* Na4Br3Cl (Pm-3m): PBEsol ρ 3.054 g/cm3, mean NN distance 2.922 Å, length of lattice vector a 5.844 Å, average bond length from Cl to its 6 closest atoms 2.922 Å, average bond length from Br to its 6 closest atoms 2.922 Å
* BaYAs (1 0 0) (I4/mmm), 4.5 Å thick: PBE mean NN distance 3.028 Å, distance between the top and bottom atomic planes of the slab 4.445 Å, shortest interatomic distance 2.825 Å
* GaAlS3 (1 0 0) (C2/m), 15.1 Å thick: PET-MAD-S 1.6 (machine-learned potential) surface energy σ 0.23 J m-2
* Au2O3 (0 1 0) (Fdd2), 9.6 Å thick: LDA electron affinity χ 6.70 eV